DFT results

When Cu2ZnGeS4(001) (I-42m) with a NdPt2(100) (Fd-3m) overlayer is calculated with r2SCAN+rVV10 (remark: this method failed a lab check: work of separation), the ideal work of separation (W_sep) is 2.05 J/m².
When rock salt BaO [Fm-3m, #225] is calculated with DFT-r2SCAN, the ΔH_f is -2.8 eV per atom. In experiments on BaO (Fm-3m), the formation enthalpy is -553.5 kJ/mol (NaCl type, 298 K).
When CrSc2C3 [Pbam, #55] is calculated with r2SCAN+rVV10, the adhesion energy per unit area on Cu(111) calculated with r2SCAN+rVV10 is 3.36 J/m² and the r2SCAN+rVV10 wetting ratio with Cu(111) is 0.902.
We ran dielectric-dependent PBE0 on GaN covered by amorphous Zr0.9Ge0.1O2 (remark: a learned potential made the glass) and found that its calculated E_g (insulator) is 5.48 eV.
When P63/mmc AuSn(10-11) on Fm-3m Pt(110), fit 3 is calculated with r2SCAN+rVV10, the ideal work of separation (W_sep) is 3.51 J/m², the shortest film–substrate distance is 2.60 Å and the work function difference (film minus the substrate) is -1.03 eV.
When AgInS2(103) (I-42d) with a Pt2B(10-10) (P6_3/mmc) overlayer is calculated with r2SCAN+rVV10, the shortest film–substrate distance is 1.83 Å and the dipole-induced potential shift at the interface is -0.329 eV.
When FeMn3P4 [Pm, #6] is calculated with DFT-r2SCAN, the ΔH_f is -0.5 eV per atom.
We ran r2SCAN+rVV10 on Fm-3m Ca(111) on P212121 BaSiO3(001) and found that its shortest film–substrate distance is 2.24 Å and its dipole-induced potential shift at the interface is 1.97 eV.
We ran r2SCAN+rVV10 with HSE06 band edges on Si(110) (Fd-3m) covered by CaWO4(001) (I4_1/a), coincidence cell 3 and found that its valence band lineup (film measured from the substrate) is -3.91 eV and its conduction band lineup (film measured from the substrate) is 0.554 eV.
We ran r2SCAN+rVV10 on Fm-3m NaBr(100) on Fm-3m BaF2(110) and found that its ideal work of separation (W_sep) is 0.473 J/m², its shortest film–substrate distance is 2.36 Å and its dipole-induced potential shift at the interface is 2.03 eV.
We ran r2SCAN+rVV10 with HSE06 band edges on Ccce AuSn4(010) on P4mm BaTiO3(100) (remark: this method failed a lab check: a barrier's change between two metals on one substrate) and found that its n-type Schottky barrier is 0.107 eV and its p-type Schottky barrier is 3.18 eV.
We ran r2SCAN+rVV10 on Os(0001) (P6_3/mmc) with a HfRu(111) (Pm-3m) overlayer and found that its ideal work of separation (W_sep) is 4.70 J/m², its shortest film–substrate distance is 2.50 Å and its work function difference (film minus the substrate) is -1.22 eV.